We ran PBEsol on hexagonal strontium nickelate (P63/mmc) (at 9 gigapascals) and found that its energy at which optical absorption first reaches 10 per micrometre is 1.696 eV and its RI at 193 nm is 1.579.
When ZrTaN2 (Pmma) (at the lattice parameters of TaNbN2) is calculated with LAK, the theoretical VBM–CBM gap is 0.00 eV.